First-principles data

Compound & Symmetry & Theory & Remark & Result \\
\hline
pyrite-type MgSe$_{2}$ & - & PBEsol & - & volume 22.1 Å³ per atom \\
BaAu3B2 & P6/mmm & PET-MAD-S 1.6 (machine-learned potential) & - & bulk modulus 119 GPa \\
LiBiSSe & No. 160 & SCAN+rVV10 & - & mean electron mass 0.24 electron masses \\
K$_{4}$Pd$_{2}$TeSe$_{3}$ & No. 8 & HSE06 & doubtful: it includes the strain energy of another functional's geometry & energy of mixing from K2PdSe2 and K2PdTe2 in the Immm structure 10.38 meV/atom \\